Task: estimate the r²SCAN+rVV10 result for Y6RhTe2 (#189).
Answer: ΔE_f -0.93 eV atom⁻¹

Q: What does r²SCAN+rVV10 shifted to the HSE06 gap give for RbBaSb (P63/mmc)?
A: The RI (long-wavelength limit) is 2.84, the ε_inf is 8.09, the optical constant n at 589 nm is 3.38, the birefringence in the long-wavelength limit is 0.010, the double refraction for 589 nm light is 0.041 and the direct absorption onset at α = 1 μm⁻¹ is 1.29 eV.